First-principles data

r2SCAN predicts that an O atom (bonded to 2 Ga and 1 Zn; 3.00 Å from the defect) at interstitial H (charge +1; as a hydroxyl; nearest metals In at 2.6 Å, Ga at 2.7 Å, Zn at 2.7 Å, Zn at 2.8 Å and Ga at 3.0 Å) in InGaZnO$_{4}$ (amorphous) (remark: not checked against measurements; a learned potential made the glass; without the cell's charged background, about 0.2 eV higher per unit of positive charge; with the core hole its sign may differ) has an initial-state O 1s core-level shift (CLS) from the mean O binding energy in the defect-free film of 0.55 eV and an O 1s binding energy shift in the initial-state approximation, relative to the same atom without the defect of 0.34 eV.